Calculated properties

| formula | space group | theory | result |
|---|---|---|---|
| tetragonal FeCuI4 | #121 | r2SCAN+rVV10 | ΔHf -0.29 eV per atom |
| tetragonal ThMg2Te4 | #97 | r2SCAN+rVV10 | total magnetic moment per atom 0.00 Bohr magnetons per atom |
| monoclinic As2O2Cl6 | #12 | r2SCAN+D4 | mass per unit volume 2.50 g/cm³; energy above the convex hull of competing phases 18 meV atom⁻¹ |
| tetragonal Yb4Sb2O | #139 | r2SCAN | total magnetic moment per atom 0.00 Bohr magnetons per atom |